First-principles data

r²SCAN ΔSCF on r²SCAN+rVV10 geometries predicts that an F atom (bonded to C, and to Hf of the surface) of intact adsorbed CF2 on hydroxylated monoclinic HfO2(-111), with 2.3 terminal OH and 2.3 bridging OH per nm² (coverage 0.76 per nm²) (remark: its lab check passed, but had no case like this; at best metastable, as a reacted form is lower; a bond of the surface opens) has a BE(F 1s) relative to E_vac of the surface prior to adsorption (single-line experimental calibration) of 690.90 eV.